V4YCa3O12 [Pm]
functional: r2SCAN meta-GGA
magnetization M: 0.0 μB per atom

(102)-oriented barium monouranate surface [Pbcm], top layer O, then O and 2 O, from the bulk band edges
functional: r2SCAN meta-GGA
ionization potential: 6.2 eV

(101)-oriented AlNi2Dy2 surface [Immm], top layer half a layer of Ni, then Dy
functional: r2SCAN meta-GGA
out-of-plane displacement of outer nickel atoms (positive away from the slab centre): -0.32 Å

corundum aluminum(III) oxide, migration of the Cl interstitial, charge state +1
functional: r2SCAN meta-GGA
remark: this method missed its lab check
three-dimensional diffusion barrier: 1.63 eV